DFT results

Formula & Space group & Case & Functional & Remark & Substitution energy E_sub [eV] \\
\hline
L12 AuCu3 & Pm-3m & Cd substituting for Au, 1 in 8 & GGA-PBE & doubtful & 0.53 \\
InCu3O2 & R-3m, no. 166 & Cl_O, 1 out of 8 & revPBE & doubtful: it includes the strain energy of another functional's geometry & 0.87 \\
ilmenite-type magnesium metagermanate & R-3, no. 148 & Zn_Mg, 1 out of 8 & PET-OMat-S (machine-learned potential) & - & 2.84 \\
In2AlGaO6 & R3, no. 146 & Cd_Al, 1 out of 4 & PET-OMat-S (machine-learned potential) & - & 5.80 \\
Ge2SiN4 & Pm, no. 6 & Al_Ge (site 3 of 4), 1 out of 12 & PBEsol+D3 & doubtful: it includes the strain energy of another functional's geometry & -1.41 \\
GeSi5N8 & I-4, no. 82 & Bi_Si (site 2 of 2), 1 out of 10 & DFT-LDA & - & 6.30 \\
SiGe & Cm, no. 8 & As_Ge (site 3 of 6), 1 out of 18 & MACE-MPA-0 (machine-learned potential) & - & 0.01 \\
Na3AgO & R-3m, no. 166 & Hg_Ag, 1 out of 7 & GGA-PBEsol & - & -0.66 \\
HgZnSe2 & P3m1, no. 156 & Cd_Zn (site 2 of 2), 1 out of 8 & GGA-PBE & - & 0.07 \\
ZrPtGe & F-43m, no. 216 & Ti_Zr, 1 out of 8 & GGA-PBE & - & 0.55 \\
Sn2S3Se & P3m1, no. 156 & Cl_S (site 3 of 3), 1 out of 12 & PBE+D3(BJ) & - & -0.37 \\
C15 ZrZn2 & - & Nb_Zr, 1 out of 8 & GGA-PBEsol & - & 0.51 \\
Cd3Se2Te & P21, no. 4 & Sb_Se (site 1 of 2), 1 out of 8 & LAK & doubtful: it includes the strain energy of another functional's geometry & 2.40 \\
w-boron nitride & P63mc, no. 186 & C_N, 1 out of 24 & revPBE & doubtful: it includes the strain energy of another functional's geometry & 4.50 \\
AlB2-type titanium diboride & - & Mo_Ti, 1 out of 8 & PET-OMat-S (machine-learned potential) & - & 1.77 \\
chalcopyrite ZnSnP2 & I-42d & Sb substituting for Sn, 1 in 8 & GGA-PBE & doubtful: it includes the strain energy of another functional's geometry & 1.23 \\